DFT results

Rb₂CuRhBr₆ (P3̄m1, #164)
functional: r²SCAN+rVV10
heat of formation: -1.09 eV atom⁻¹

MgZrN₂ (I4₁/amd, #141)
functional: r²SCAN
electron band mass: 0.29 m_0

In2Sn3I2 (P-4m2)
functional: r²SCAN+rVV10
calculated band-gap energy: 0.00 eV

Na₄ZnPBr₃ (P6₃/mmc, #194)
functional: r²SCAN
mean atomic volume: 23.8 Å^3/atom

hafnium zirconate (P2₁, #4)
functional: r²SCAN
D_calc: 8.20 g/cm3
E_compound − E_competing phases: 19 meV per atom
cohesive energy Ec: 7.66 eV atom⁻¹

K₂InSb₂ (Pnma, #62)
functional: r²SCAN+rVV10
D_calc: 3.86 g/cm3
E_compound − E_competing phases: 26 meV per atom
cohesive energy Ec: 2.52 eV atom⁻¹

TiGeO₄ (I4₁md, #109)
functional: r²SCAN, of the electrons alone, at long wavelengths
refr. index: 2.360
birefringence δ: 0.135

LaBiNb₂O₈ (C2, #5)
functional: HSE
calculated band-gap energy: 4.18 eV

iron monoxide (P4/nmm, #129)
functional: r²SCAN
net magnetization: 0.00 μB/atom

CdI2-type manganous iodide
functional: r²SCAN+rVV10
DOS effective mass of electrons mde: 4.57 m_0
minimum directional electron effective mass: 1.72 m_0
maximum directional electron effective mass: 18.87 m_0
interband spacing to the next-higher band at the electron band edge: 0.04 eV
DOS effective mass md* for holes: 5.14 m_0
lowest hole effective mass in any crystal direction: 1.61 m_0

MgGa₂N₂ (R3̄m, #166)
functional: a calculation of effective masses (r²SCAN on HSE06's structure, without spin-orbit coupling)
lowest hole effective mass in any crystal direction: 0.18 m_0
effective hole mass mh* along the direction of largest mass: 6.54 m_0
splitting between the top two valence bands at the VBM: 0.81 eV
minimum interband spacing to the next-higher band over near-edge electron states: 3.13 eV
minimum splitting between the top two valence bands near the VBM: 0.71 eV

K₂PdH₄F₈ (P1̄, #2)
functional: HSE
calculated direct gap Eg^dir: 4.15 eV

barium holmium tantalate(100) surface (I4/m, #87)
functional: r²SCAN
surface formation energy: 1.28 J/m²

HgIn₂Te₂Cl₄ (P2/m, #10)
functional: optB86b-vdW
mean atomic volume: 31.2 Å^3/atom

Ba₂PtIrN₂ (C2/m, #12)
functional: r²SCAN
D_calc: 8.28 g/cm3
E_compound − E_competing phases: 184 meV per atom
cohesive energy Ec: 4.97 eV atom⁻¹
density of states at the Fermi energy: 0.50 per eV per atom

MgSnP2 (P-4m2)
functional: HSE
calculated band-gap energy: 1.38 eV